Calculated properties

When Nb$_{5}$Zr (Cmmm, #65) is calculated with r²SCAN, the elastic constant (C11) is 187 GPa, the elastic constant (C12) is 120 GPa, the elastic constant (C13) is 155 GPa, the elastic constant (C22) is 219 GPa, the elastic constant (C23) is 118 GPa and the elastic constant (C33) is 187 GPa.
We ran r²SCAN on Cd$_{3}$O$_{5}$Si (P4/nmm, #129) and found that its elastic constant (C11) is 206 GPa, its elastic constant (C12) is 82.3 GPa, its elastic constant (C13) is 123 GPa, its elastic constant (C33) is 194 GPa, its elastic constant (C44) is 55.6 GPa and its elastic constant (C66) is 30.9 GPa.